Cl replacing O (ClO) in Mo2Zn3O9 in P21/m (Wyckoff position 2e at (0.58, 0.25, 0.16)) was studied in r2SCAN with HSE06 band edges, where its unpaired-spin count for q = -1 equals 0.00.
Within HSE06 with spin–orbit coupling, electrons in NaB3H8 in Pmn21 is found to have a maximum power factor per unit relaxation time (PF/τ) at room temperature of 10 ×10¹⁰ W/(m K² s), a maximum power factor per unit relaxation time (PF/τ) at 600 K of 23 ×10¹⁰ W/(m K² s) and a maximum power factor per unit relaxation time (PF/τ) at 900 K of 36 ×10¹⁰ W/(m K² s).
Within r2SCAN meta-GGA, InFeRh2 in P4/mmm is found to have an elastic modulus c33 of 196 GPa.
Within r2SCAN+rVV10 and r2SCAN, CdMg2TeSe2 in Cmc21 is found to have a hole polaron effective mass of 1.4 m_0.
Within r2SCAN+rVV10, the trigonal GeO2(10-11)/AlSb(110) interface is found to have a W_sep of 1.09 J/m² and an interface dipole of 0.82 eV.
Within r2SCAN+rVV10, ordered Hg0.5Zn0.5Te in P-4m2 is found to have a Vzz at the Hg nucleus of -5.16 ×10²¹ V/m², a Hg quadrupolar asymmetry parameter ηQ of 0.00, a Hg quadrupolar coupling constant CQ (absolute value) of 48.3 MHz and a highest zero-field quadrupole resonance frequency of the Hg nuclei of 24.1 MHz.
The Te vacancy (VTe) in Cd2HgTe3 in Cmc21 (Wyckoff site 4a, x = 0, y = 0.17, z = 0.37) was studied in r2SCAN+rVV10 with HSE06 band edges, where its zero-phonon line for hole capture in charge state -2 equals 0.69 eV.
Within r2SCAN meta-GGA, UNiSi in Pnma is found to have a U 6d electron count per atom (filled states) of 3.0, an occupied U 6d band center relative to the Fermi level of -3.25 eV, a U 5f electron count per atom (filled states) of 2.9, an occupied U 5f band center relative to the Fermi level of -0.94 eV, a Ni 3d electron count per atom (filled states) of 8.8 and an occupied Ni 3d band center relative to the Fermi level of -2.50 eV.
Within r2SCAN meta-GGA, SrAuSi3 in I4mm is found to have a Vzz at the Au nucleus of -6.24 ×10²¹ V/m² and an Au quadrupolar asymmetry parameter ηQ of 0.00.
Within r2SCAN meta-GGA, PtW in Pmma is found to have a Vzz at the Pt nucleus of 11.1 ×10²¹ V/m² and a Pt quadrupolar asymmetry parameter ηQ of 0.06.
The 197Au Mössbauer spectrum of Fr2AuCl5 in I4mm was studied in r2SCAN+rVV10, where its ΔEQ(Au) equals -1.09 mm/s, its Vzz at the Au nucleus equals -10.3 ×10²¹ V/m² and its Au quadrupolar asymmetry parameter ηQ equals 0.00.
Within r2SCAN meta-GGA, AuHfGe2 in P4/nmm is found to have a Vzz at the Hf nucleus of -0.20 ×10²¹ V/m², a Hf quadrupolar coupling constant CQ (absolute value) of 16.6 MHz, a highest zero-field quadrupole resonance frequency of the Hf nuclei of 3.56 MHz, a Vzz at the Au nucleus of 6.99 ×10²¹ V/m² and an Au quadrupolar asymmetry parameter ηQ of 0.00.